Within HSE06-D3(BJ)//r2SCAN+rVV10, HfI4 adsorbed on a full inhibitor layer of butylphosphonic acid (bound by BuPO3H2 + OH* → PC4H10O3* + H2O; 3.4 per nm²), less one molecule per cell, on amorphous SiO2 with 4.1 OH per nm² (1.45 nm² cell) (remark: not checked against measurements; one patch of a glass that a learned potential made; the slab has a lower form) is found to have a molecular adsorption energy (negative if bound) of -2.50 eV.